DFT results

When LaCo9Si4 in I4/mcm is calculated with r²SCAN, the occupation n_5d per La atom is 2.4, the occupied La 5d band centre relative to EF is -3.12 eV, the occupation n_4f per La atom is 0.2, the occupied La 4f band centre relative to EF is -1.95 eV, the occupation n_3d per Co atom is 7.9 and the occupied Co 3d band centre relative to EF is -2.36 eV.